{"formula": "In2Al2As3Sb", "sg": "P3m1", "case": "Se substituting for Sb, 1 in 4", "xc": "r2SCAN+rVV10", "calculated widest DOS gap near the Fermi level E_F [eV]": 0.677, "calculated gap between the highest occupied and lowest unoccupied levels [eV]": 0.000}
{"formula": "PdMnYSi2", "case": "(100) thin film, t ≈ 8 Å, outermost Mn atoms replaced with Fe", "xc": "LDA", "remark": "doubtful: the run may have ended in a false, metastable or unconverged electronic or spin state", "magnetic moment per atom [μ_B/atom]": 0.30}
{"formula": "GaPd3Pt12", "sg": "No. 123", "case": "neutral Pt vacancy (V_{Pt}) (site 3 of 5), 32 atoms per supercell", "xc": "MS1", "electronic density of states near the Fermi level (within about 0.4 eV) [states/eV per atom]": 1.216}
{"formula": "LaNiGeN", "sg": "P4/nmm", "xc": "r2SCAN", "ΔE_f [eV atom⁻¹]": -0.97}
{"formula": "Sr2Ag3Zn", "sg": "Fmmm", "case": "Mg substituting for Zn, 1 in 6", "xc": "HSE06", "electronic density of states near the Fermi level (within about 0.4 eV) [states/eV per atom]": 0.447}
{"formula": "Al3Ru6TaTi2", "sg": "No. 164", "xc": "HSEsol", "electronic density of states near the Fermi level (within about 0.4 eV) [states/eV per atom]": 0.548}
{"formula": "PtLa4", "sg": "No. 87", "case": "neutral La vacancy (V_{La}), 25 atoms per supercell", "xc": "HSE06", "electronic density of states near the Fermi level (within about 0.4 eV) [states/eV per atom]": 1.009}
{"formula": "Ag7Pd2", "sg": "No. 162", "case": "Mg substitutional on Ag (Mg_{Ag}) (next to 10 Ag and 2 Pd), 1/21 substitution", "xc": "AM05", "remark": "doubtful: it includes the strain energy of another functional's geometry", "substitution energy E_sub [eV]": -0.77}
{"formula": "AlCuIrRu (110) surface", "sg": "No. 99", "case": "thickness t = 10.1 Å", "xc": "r2SCAN", "average nearest-neighbor distance ⟨d_NN⟩ [Å]": 2.478, "distance between the top and bottom atomic planes of the slab [Å]": 8.491, "minimum interatomic distance [Å]": 2.383}
{"formula": "VScO3 (11-20) surface", "sg": "No. 148", "case": "thickness t = 10.3 Å", "xc": "PBEsol", "magnetic moment per atom [μ_B/atom]": 0.40}
{"formula": "SnTiZr (101) surface", "sg": "No. 129", "case": "thickness t = 10.6 Å", "xc": "HSE12", "remark": "doubtful: it includes the strain energy of another functional's geometry", "surface energy [J/m2]": 2.16}
{"formula": "Zn3Ni2Pd2 (10-11) surface", "sg": "No. 166", "case": "thickness t = 3.5 Å", "xc": "r2SCAN", "calculated VBM–CBM gap [eV]": 0.00}